{"compound": "rhombohedral CdCN2(11-20) covered by trigonal HfS2(0001)", "method": "r²SCAN+rVV10 with HSE06 band edges", "valence offset (film less substrate) [eV]": -0.982, "conduction offset (film less substrate) [eV]": -2.73}
{"compound": "cubic Pd(110)/orthorhombic Bi2O2S(021) interface", "method": "r²SCAN+rVV10", "shortest distance across [Å]": 2.09, "interface dipole [eV]": 0.683}
{"compound": "cubic SiC2N4(100) covered by tetragonal ZrGeO4(001)", "method": "r²SCAN+rVV10 with HSE06 band edges", "valence offset (film less substrate) [eV]": -1.44, "conduction offset (film less substrate) [eV]": -1.18}
{"compound": "P42/mnm IrO2(100) on Pm-3m MgPd(110)", "method": "r²SCAN+rVV10", "work of separation [J/m²]": 3.38, "shortest distance across [Å]": 2.07, "contact potential [eV]": 1.89}
{"compound": "Pm-3m CoAl(110) on Pm-3m VTc(110)", "method": "r²SCAN+rVV10", "work of separation [J/m²]": 4.68, "shortest distance across [Å]": 2.31, "contact potential [eV]": 0.174}
{"compound": "cubic CoGa(111) contact to tetragonal ZrO2(100)", "method": "r²SCAN+rVV10 with HSE06 band edges", "remark": "this method failed a lab check: a barrier's change between two metals on one substrate", "electron barrier [eV]": 1.88, "hole barrier [eV]": 3.81}
{"compound": "hexagonal BaAgP(10-10) covered by cubic InAs(110), coincidence cell 2", "method": "r²SCAN+rVV10 with HSE06 band edges", "valence offset (film less substrate) [eV]": -0.765, "conduction offset (film less substrate) [eV]": -1.21}
{"compound": "Fm-3m ThO2(110) on F-43m AlP(110)", "method": "r²SCAN+rVV10 with HSE06 band edges", "valence offset (film less substrate) [eV]": -3.05, "conduction offset (film less substrate) [eV]": 0.715}
{"compound": "film of Ru3Cu on a-Al2O3", "method": "r2SCAN", "remark": "a learned potential made the glass", "work function of the parted electrode [eV]": 4.39, "unrelaxed work of separation [J/m²]": 1.50}
{"compound": "cubic La2Hf2O7(110) covered by orthorhombic GeSe(001)", "method": "r²SCAN+rVV10 with HSE06 band edges", "valence offset (film less substrate) [eV]": 3.34, "conduction offset (film less substrate) [eV]": -1.24}
{"compound": "cubic Au(111)/orthorhombic SnWO4(010) interface", "method": "r²SCAN+rVV10", "remark": "this method failed a lab check: work of separation", "work of separation [J/m²]": 0.718}
{"compound": "cubic Ag(111)/hexagonal Na3P(10-10) interface, coincidence cell 2", "method": "r²SCAN+rVV10", "remark": "this method failed a lab check: work of separation", "work of separation [J/m²]": 0.680}